First-principles data

## net deposition reaction MoCl4 (g) + 10 SiH2Cl2 (g) -> MoSi2 (s) + 8 SiHCl3 (g) + 6 H2 (g)
rev-vdW-DF2 results
remark: this method missed its lab check, putting depositions too far uphill
electronic reaction energy: -4.79 eV
reaction free energy with each gas at 1 bar (200 °C): -5.81 eV
reaction free energy with each gas at 1 bar (300 °C): -5.97 eV
reaction free energy with each gas at 1 bar (400 °C): -6.15 eV

## amorphous In-Ga-Zn oxide (In:Ga:Zn = 1:3:6), 7 In atoms, defect-free, quenched sample 7
LAK on r²SCAN geometries results
remark: such values missed their lab check, which had only other elements; a learned potential made the glass
mean size of the quadrupole coupling C_Q of ¹¹⁵In (over all): 179 MHz
mean size of the quadrupole coupling C_Q of ¹¹⁵In (over the 4 bonded to 5 O): 155 MHz

## Ni-decorated (10-13)[1-210] symmetric tilt grain boundary in hcp Ru, substituted for Ru, areal solute concentration 4.5 atoms/nm²
PBEsol + Landauer transport results
remark: the same calculation in r2SCAN missed its lab check on pure metals' clean boundaries; may not be converged
specific resistance added to the clean boundary's: 0.103 fΩ m²
specific resistance: 0.423 fΩ m²
mean electron reflection probability: 42.5 %
Landauer conductance per area: 1.005 ×10¹⁵ S/m²

## α-quartz SiO2(10-10) with 7.6 vicinal silanols per nm², after adsorbing 1.5 HCl per nm², removal of one surface atom as H2O(g), lateral cell area of 1.31 nm²
rev-vdW-DF2//r²SCAN+rVV10 results
remark: not checked against measurements; an upper bound
removal energy (at the easiest site found, with any ligands taken from the surface): 1.01 eV

## amorphous InZnO_x (In/Zn = 1/1), O atom (neighbours Zn at 1.97 Å (which has 4 O), In at 2.09 Å (4 O), In at 2.16 Å (6 O), Zn at 2.23 Å (4 O); 2.84 Å from the defect) at an O vacancy (charge 0; the missing O was bonded to 3 In; nearest metals In at 2.0 Å, In at 2.3 Å, In at 2.6 Å, Zn at 3.2 Å and Zn at 3.3 Å), 1 eV line broadening, absolute energy scale set by the measured peak of ZnO
r²SCAN with half a core hole results
remark: such values missed their lab check; a learned potential made the glass; it may ionize in a larger cell
onset of the O K-edge absorption (where the cross-section reaches 0.25 Mb): 530.72 eV
centroid of the O K-edge absorption (over 528 to 548 eV): 538.46 eV
peak energy of the O K-edge absorption (1st of 3 peaks): 534.6 eV
peak energy of the O K-edge absorption (2nd of 3 peaks): 539.9 eV
peak energy of the O K-edge absorption (3rd of 3 peaks): 544.2 eV

## Nb2N [P-31m], Li on Nb's site, rich limits set by the pure elements or spontaneous vacancies, ignoring other compounds
RPBE on r²SCAN geometries results
remark: not checked against measurements
solution energy (Nb-rich, Li from bulk Li): 1.07 eV
solution energy (N-rich, Li from bulk Li): -0.15 eV

## amorphous 1:3:2 indium-gallium-zinc oxide, O atom (bonded to 2 In and 1 Ga; 3.96 Å from the defect) at interstitial H (charge -1; as a hydroxyl; nearest metals Zn at 2.4 Å, Zn at 2.4 Å, Zn at 2.4 Å, Ga at 2.6 Å and In at 2.7 Å)
r2SCAN meta-GGA results
remark: not checked against measurements; a learned potential made the glass; metals trap two of the electrons, and in HSE06 such forms are almost never as stable as charge +1; includes a lasting rearrangement of the glass; without the cell's charged background, about 0.2 eV higher per unit of positive charge; with the core hole its sign may differ
initial-state O 1s binding-energy shift (relative to its element's mean in the defect-free film): -0.14 eV
initial-state O 1s binding-energy shift (relative to the same atom without the defect): -0.15 eV

## β-Ga2O3 [C2/m], Ca on Ga's site next to a vacancy of O, charge +2, spin 1/2, on the Ga site with 4 O at a mean 1.84 Å and the O site with 3 Ga at a mean 1.91 Å, about C1 symmetry, nucleus: Ga with 6 O at 1.92 to 2.08 Å, 2.06 Å from the atom with the most spin
HSE06 hybrid DFT results
remark: the sign means little, as η is near 1
quadrupole coupling eQVzz/h of ⁶⁹Ga: -13.0 MHz
field-gradient asymmetry η: 0.90

## PFO adsorbed on Rh(100)
r²SCAN+rVV10//rev-vdW-DF2 results
remark: the same calculation in rev-vdW-DF2 missed its lab check
formation energy (against H2O(g), PH3(g), HF(g) and H2(g)): -3.33 eV

## m-hafnium(IV) oxide, Nb–H defect pair (Nb_Hf–H_i), charge +1, spin 1/2, about C1 symmetry, nucleus: O with 1 H at 1.91 Å, 1 Nb at 2.05 Å and 2 Hf at 2.08 to 2.14 Å, 2.05 Å from the atom with the most spin
HSE06 hybrid DFT results
isotropic ¹⁷O hyperfine coupling a: 2.08 MHz
axial ¹⁷O hyperfine coupling b (A∥ = a + 2b): -4.33 MHz
quadrupole coupling eQVzz/h of ¹⁷O: -1.67 MHz
field-gradient asymmetry η: 0.51
net spin on the atom (in its Voronoi cell): 0.035 electrons
net p spin on the atom (in its PAW sphere): 0.008 electrons

## product complex for the gas-phase protonolysis reaction InF3 + HBr → InBrF2 + HF, S = 0
ωB97X-D3(BJ) results
In-F distance (bond that the reaction breaks): 2.31 Å
In-F Mayer bond order (bond that the reaction breaks): 0.28
H-Br distance (bond that the reaction breaks): 4.05 Å
H-Br Mayer bond order (bond that the reaction breaks): 0.00
In-Br distance (bond that the reaction forms): 2.39 Å
In-Br Mayer bond order (bond that the reaction forms): 1.11

## H2O* + O* → 2 OH* on the Al-terminated NiAl(100) surface
harmonic transition-state theory on RPBE//rev-vdW-DF2 results
remark: no saddle, as the path falls straight to the products
log10 of the forward rate constant in s⁻¹ (200 °C, per site at unit coverages): 12.4
log10 of the forward rate constant in s⁻¹ (300 °C, per site at unit coverages): 12.5
log10 of the forward rate constant in s⁻¹ (400 °C, per site at unit coverages): 12.5
log10 of the backward rate constant in s⁻¹ (300 °C, per site at unit coverages): 4.3

## gaseous B(NH2)(NHtBu)2, name: aminobis(tert-butylamino)borane
G0W0@ωB97X-D3(BJ)//ωB97X-D3(BJ) results
binding energy of occupied level 13 (counted from the highest, with levels of like energy grouped): 15.2 eV
binding energy of occupied level 14 (counted from the highest, with levels of like energy grouped): 15.4 eV
binding energy of occupied level 15 (counted from the highest, with levels of like energy grouped): 16.2 eV
binding energy of occupied level 16 (counted from the highest, with levels of like energy grouped): 16.8 eV
binding energy of occupied level 17 (counted from the highest, with levels of like energy grouped): 17.3 eV
binding energy of occupied level 18 (counted from the highest, with levels of like energy grouped): 18.6 eV

## shorted capacitor of tetragonal (P4mm) BaTiO3 (001) on SrO-ended SrRuO3(001) and under SrO-ended SrVO3(001), 17 cation planes thick, ending in TiO2, cubic perovskite SrRuO3 and cubic perovskite SrVO3 strained to fit the film, abrupt single-domain model, polarized away from the top interface, reached by spontaneous reversal from the opposite polarity, at the interface that the polarization points toward
r²SCAN+rVV10 results
remark: not checked against measurements
distance from the film's outermost cations to the electrode's first plane: 1.87 Å
buckling of the electrode's first plane: 0.11 Å
Bader charge of the nearer half of the electrode: 0.57 e/nm²
mean Bader charge of the film's outermost O: -1.32 e
greatest height of the film's O beyond its outermost cations: -0.09 Å

## N-vacancy–2H complex near the interface of a Si3N4 overlayer on the polar Al0.25Ga0.75N faces, 1.2 Å deep in a-Si3N4 beyond interface no. 1 (metal-polar Al0.25Ga0.75N(0001))
TASK results
remark: one site in one model; the glass itself may hold the carrier; the defect moves or rebonds away from this site; the same calculation in HSE06 missed its lab check
transition level above valence band of Al0.25Ga0.75N (+3/+1): 0.95 eV

## gaseous Ru(acac)2(cod)⁺, doublet, cation of: bis(acetylacetonato)(1,5-cyclooctadiene)ruthenium
ωB97X-D3(BJ) results
zero-point energy: 11.316 eV

## cubic MgZn7Se8 [F-43m], Hf replacing Zn (HfZn), ordered alloy, 4b site with 4 Se nearest neighbors at an average distance of 2.47 Å, chemical potentials set to those of the pure elements
rev-vdW-DF2 with HSE06 band edges results
remark: a lower state may be missing; not checked against measurements
formation energy with Fermi level in mid gap: 0.18 eV
most stable charge with Fermi level in mid gap: 2 e

## AlAs (F-43m) at 6.25% O occupancy of the As site (1.4×10²¹ O atoms per cm³), ordered doping, neutral 3m-symmetry centers, lattice parameters constrained to undoped r2SCAN values, excluding spin-orbit coupling
TASK on r²SCAN geometries results
remark: not checked against measurements
shift of the valence band edge on doping (aligned at the host's cores): -0.046 eV
spectral weight kept by the valence band edge: 79 %
share of the valence band edge on O: 0.9 %
spin splitting of the valence band edge (minority minus majority): 0.028 eV
shift of the conduction band edge on doping (aligned at the host's cores): 0.091 eV
spectral weight kept by the conduction band edge: 80 %

## free-standing Hf0.5Zr0.5O2 slab (parent phase: polar orthorhombic Pca21, orientation: (101), cation layers: 8), polar axis c, Hf and Zr in alternate planes, with 1 × (3 O replaced by 2 N) on each face per 37 Å² cell, faces named by its polarization as cut
r²SCAN+rVV10 results
remark: not checked against measurements; the film left that phase as it relaxed, and what it became depends on the search
mean bond length of N bound to 4 cations (inside the film): 2.15 Å
mean Bader charge of N bound to 4 cations (inside the film): -1.66 e

## InAlP2 (P-4m2) containing 1.4×10²¹ Be atoms/cm³ in place of 12.5% of the In atoms, atomically ordered alloy, neutral dopants on a regular lattice, r2SCAN cell of the dopant-free crystal, SOC off
LAK on r²SCAN geometries results
remark: the same calculation in HSE06 missed its lab check
optical effective mass of the holes: 0.725 m_e
unscreened plasma energy: 1.61 eV

## cubic wolfram (W) [Im-3m], Ar solute substituting for W at the 71° mixed dislocation with Burgers vector 1/2⟨111⟩, slip vector 1/2⟨111⟩ on (110), line sense along ⟨111⟩, one defect per 8.2 Å of dislocation length
RPBE on PBEsol geometries results
remark: the same calculation in r2SCAN missed its lab check
binding energy to the dislocation (positive if they attract): 2.45 eV

## clean Pt(111), Si atom (bonded to N and 3 C) of intact adsorbed SiMe3(NMe2), adsorbed at an areal density of 0.94/nm²
RPBE ΔSCF on r²SCAN+rVV10 geometries results
remark: its lab check passed, but had no case like this
core-level Si 2p3/2 binding energy (from the Fermi level, calibrated to one measured line): 100.60 eV

## otherwise clean germanium(001)-2×1, strained by −3.0% in-plane, reaction SiH2Cl* → SiH2* + Cl* (decomposition of an adsorbed fragment; the group's Cl moves to a surface Ge atom that is three or more bonds from its site, and its Si atom bonds to a surface Ge atom that is two bonds from its site) at the two atoms of one dimer (Ge-SiH2Cl and Ge-Cl), 2.41 nm² slab cell
r²SCAN+rVV10 results
remark: other bonds change too; the reference surface relaxed to a lower form
zero-point correction to the activation barrier: -0.03 eV

## first transition state in the aqueous cleavage of the Sc-O bond of Sc(OH)2(H2O)-OSi(OH)3 (a cluster model of a silicate of Sc) by H2O2 (keeping its O-O bond), 3 further explicit waters, etchant at 1 mol/L, a path on which the metal first binds the new group; at this point: Sc-O forms
ωB97M-V/SMD//B3LYP-D4 results
Sc-O Wiberg bond order (bond to the leaving group): 0.65
intrinsic atomic orbital charge on the central Sc: 1.36 e
intrinsic atomic orbital charge on the leaving O: -0.99 e
Sc-O Wiberg bond order (forming bond): 0.06